diffusion Monte Carlo on cohesion (with LDA's fixed nodes) predicts that K3O(NO2) in I4cm has a diffusion Monte Carlo cohesive energy of 3.18 eV per atom.

diffusion Monte Carlo on cohesion (with LDA's fixed nodes) gives KC₃O₅N₄H in No. 14 a diffusion Monte Carlo cohesive energy of 4.44 eV per atom.

diffusion Monte Carlo on cohesion (with LDA's fixed nodes) gives Sr3B2S6 in C2/c a diffusion Monte Carlo cohesive energy of 4.78 eV per atom.

diffusion Monte Carlo on cohesion (with LDA's fixed nodes) gives cubic Rb₂Te a diffusion Monte Carlo cohesive energy of 2.55 eV per atom.

diffusion Monte Carlo on cohesion (with LDA's fixed nodes) gives KCaP in P4/nmm a diffusion Monte Carlo cohesive energy of 2.95 eV per atom.

diffusion Monte Carlo on cohesion (with LDA's fixed nodes) predicts that cotunnite-type CaH₂ in No. 62 has a diffusion Monte Carlo cohesive energy of 2.83 eV per atom. As measured, CaH2 (Pnma) has a cohesive energy of 2.75 eV per atom.

diffusion Monte Carlo on cohesion (with LDA's fixed nodes) gives B₂O₃-I a diffusion Monte Carlo cohesive energy of 6.68 eV per atom. In experiments on it, the cohesive energy is 6.4718 eV per atom (hexagonal, 0 K).

diffusion Monte Carlo on cohesion (with LDA's fixed nodes) predicts that rhombohedral Al4C3 in R-3m has a diffusion Monte Carlo cohesive energy of 5.50 eV per atom.

diffusion Monte Carlo on cohesion (with LDA's fixed nodes) gives Mg₂AsN₃ in No. 36 a diffusion Monte Carlo cohesive energy of 4.13 eV per atom.

diffusion Monte Carlo on cohesion (with LDA's fixed nodes) predicts that ordered Ba₀.₂Sr₀.₈O in No. 12 has a diffusion Monte Carlo cohesive energy of 5.13 eV per atom.

diffusion Monte Carlo on cohesion (with LDA's fixed nodes) gives K₂NHS₂O₆ in No. 15 a diffusion Monte Carlo cohesive energy of 4.12 eV per atom.

diffusion Monte Carlo on cohesion (with LDA's fixed nodes) gives Te₂O₅ in No. 4 a diffusion Monte Carlo cohesive energy of 3.41 eV per atom.

diffusion Monte Carlo on cohesion (with LDA's fixed nodes) gives Zr₂MgO₅ in No. 63 a diffusion Monte Carlo cohesive energy of 6.96 eV per atom.

diffusion Monte Carlo on cohesion (with LDA's fixed nodes) predicts that K₂Te₃ in No. 62 has a diffusion Monte Carlo cohesive energy of 2.65 eV per atom.

diffusion Monte Carlo on cohesion (with LDA's fixed nodes) predicts that MgSb2Se4 in Cmc21 has a diffusion Monte Carlo cohesive energy of 3.028 eV per atom.

diffusion Monte Carlo on cohesion (with LDA's fixed nodes) predicts that zinc-blende GaAs in F-43m has a diffusion Monte Carlo cohesive energy of 3.35 eV per atom. In experiments on it, the cohesive energy is 3.17 eV per atom (enthalpy of atomisation).

diffusion Monte Carlo on cohesion (with LDA's fixed nodes) predicts that Be₂SiC₂ in No. 115 has a diffusion Monte Carlo cohesive energy of 5.36 eV per atom.

diffusion Monte Carlo on cohesion (with LDA's fixed nodes) predicts that SiP4Se8 in F-43m has a diffusion Monte Carlo cohesive energy of 2.88 eV per atom.

diffusion Monte Carlo on cohesion (with LDA's fixed nodes) predicts that NaSbTe₂ in No. 166 has a diffusion Monte Carlo cohesive energy of 2.58 eV per atom.

diffusion Monte Carlo on cohesion (with LDA's fixed nodes) predicts that chalcopyrite MgSiAs₂ in No. 122 has a diffusion Monte Carlo cohesive energy of 3.42 eV per atom.

diffusion Monte Carlo on cohesion (with LDA's fixed nodes) gives Sr₃OTe₂ in No. 62 a diffusion Monte Carlo cohesive energy of 4.43 eV per atom.

diffusion Monte Carlo on cohesion (with LDA's fixed nodes) gives SrTeO₄ in No. 88 a diffusion Monte Carlo cohesive energy of 4.31 eV per atom.

diffusion Monte Carlo on cohesion (with LDA's fixed nodes) predicts that Se in No. 148 has a diffusion Monte Carlo cohesive energy of 2.46 eV per atom. Experiment gives Se (P3121) a cohesive energy of 227.2 kJ/mol (sublimation enthalpy at 298 K).

diffusion Monte Carlo on cohesion (with LDA's fixed nodes) gives Ba₄P₂O in No. 64 a diffusion Monte Carlo cohesive energy of 4.04 eV per atom.